Calculated properties

SevenNet-0 (machine-learned potential) run on BaSrCdSb2 (space group #8) (remark: doubtful: it relaxed to a cell whose proportions differ from the given one's by over 8%) finished: Hill-averaged shear modulus G_H = 9.23 GPa, Young's modulus E in the Hill approximation = 24.53 GPa, highest Gamma-point phonon wavenumber of the calculated cell = 122.6 cm⁻¹, ΔH_mix relative to Ba2CdSb2 (Cmc21) and Sr2CdSb2 (Cmc21) = 2.904 meV atom⁻¹, Poisson's ratio from the Hill-averaged bulk and shear moduli = 0.329, longitudinal sound velocity v_l (polycrystalline) = 2.654 km s⁻¹
optB88-vdW run on ordered Zn0.5Cd0.25Hg0.25S0.75Se0.25 (space group #6), under biaxial strain of -2.4% in the (001) plane finished: calculated minimum vertical band gap = 0.455 eV
DFT (r2SCAN) run on Rb2CdF2Cl2 (space group I4/mmm) finished: lowest zone-centre optic mode frequency (negative when imaginary) = 55.58 cm⁻¹, average ε_∞ = 2.505, mean long-wavelength refractive index = 1.583, Δn (n_e − n_o) = 0.047
DFT (PBEsol) run on Ta2CB (space group #187) finished: bulk modulus B = 233 GPa